Simulation summary

hexagonal YbCu₂ intermetallic [P6₃/mmc], neutral Cu antisite on the Yb site, 36-atom simulation cell / DFT-r2SCAN (remark: doubtful: the average over energy may be far from the value at the Fermi level itself, and can even change the other way) / density of states within about 0.4 eV of the Fermi level: 2.795 states/eV per atom
cubic ErPdCu₄ intermetallic [F-43m], Pt substitutional on Pd, substitution level 1/4 / DFT-HSE06 (remark: doubtful: the cells may be in different spin or electronic states, so their differences needn't come from the stated change) / density of states within about 0.4 eV of the Fermi level: 0.386 states/eV per atom / spin polarisation near the Fermi level: 4.58 % / net spin moment of the cell: 13.39 μB / largest spin moment on one atom: 3.081 μB
monoclinic Y₆MgZn₃Ga₂ intermetallic [Cm] / DFT-HSE06 / density of states within about 0.4 eV of the Fermi level: 0.543 states/eV per atom / energy of mixing from Y3Zn2Ga and Y3Mg2Ga in the P-3m1 structure: -4.905 meV/atom
ZrTa2Ge6 [C222] / WC / density of states within about 0.4 eV of the Fermi level: 0.284 states/eV per atom
monoclinic Pd₇CuAu intermetallic [Cm] / AM05 / density of states within about 0.4 eV of the Fermi level: 1.358 states/eV per atom
monoclinic Hf₂WTiO₈ (hafnium tungsten titanium oxide) [C2] / DFT-PBEsol / density of states within about 0.4 eV of the Fermi level: 0.442 states/eV per atom / spin polarisation near the Fermi level: 49.87 % / largest spin moment on one atom: 0.638 μB
tetragonal Ti₃TaCo₈ intermetallic [P-4m2] / DFT-r2SCAN (remark: doubtful) / density of states within about 0.4 eV of the Fermi level: 1.152 states/eV per atom / spin polarisation near the Fermi level: -23.93 % / largest spin moment on one atom: 1.315 μB
MgRh2In [P4/mmm] / r2SCAN+SOC / density of states within about 0.4 eV of the Fermi level: 0.338 states/eV per atom
monoclinic Mn₂CoPd₈ intermetallic [C2/m] / DFT-r2SCAN / density of states within about 0.4 eV of the Fermi level: 0.617 states/eV per atom / spin polarisation near the Fermi level: -10.97 % / largest spin moment on one atom: 4.054 μB
monoclinic WTaS₂Se₂ [Pm], Br substitutional on Se (site 1 of 4), substitution level 1/8 / DFT (LDA) / density of states within about 0.4 eV of the Fermi level: 0.365 states/eV per atom
tetragonal Nb₃Au intermetallic [P4/mmm], Cd substitutional on Au, substitution level 1/8 / DFT (LDA) / density of states within about 0.4 eV of the Fermi level: 0.898 states/eV per atom
rhombohedral Hf₂Ti₅N₇ (hafnium titanium nitride) [R-3m] / DFT-HSE06 / density of states within about 0.4 eV of the Fermi level: 0.313 states/eV per atom
tetragonal Zr₃Ge₂ (zirconium germanide) [P4/mbm], neutral Ge vacancy defect, 30-atom simulation cell / DFT-r2SCAN / density of states within about 0.4 eV of the Fermi level: 0.766 states/eV per atom
tetragonal La₂RhAu₃Zn₄ intermetallic [P-4m2], neutral Au vacancy defect (4-fold site), 30-atom simulation cell / DFT-r2SCAN / density of states within about 0.4 eV of the Fermi level: 0.574 states/eV per atom
Sc3Au2Al2Zn2 [Cm] / DFT-HSE06 / density of states within about 0.4 eV of the Fermi level: 0.380 states/eV per atom
Ga2Al [P4/mmm] / DFT-r2SCAN / density of states within about 0.4 eV of the Fermi level: 0.365 states/eV per atom